Calculated properties

trigonal Fe$_{8}$PtNi$_{3}$ in P-3m1, #164, uniaxial strain ∥ [0001]: +1.5% by MACE-MPA-0 (machine-learned potential) → total energy per atom referenced to zero strain 1.954 meV per atom, applied uniaxial stress (σ > 0 for tension) 3.385 GPa
monoclinic Ni$_{2}$PAs in C2/m, #12 by PBEsol → min. Ni–1NN distance 2.245 Å, maximum distance from Ni to its first-shell neighbors 2.609 Å
monoclinic Ge$_{6}$SSe$_{2}$Te$_{3}$ in C2, #5, +1% biaxial strain parallel to (001) by MACE-MPA-0 (machine-learned potential) → V/N 25.8 A^3/atom
monoclinic CdZn$_{5}$O$_{6}$ in Cm, #8 by LDA → min. O–1NN distance 1.918 Å, maximum distance from O to its first-shell neighbors 2.148 Å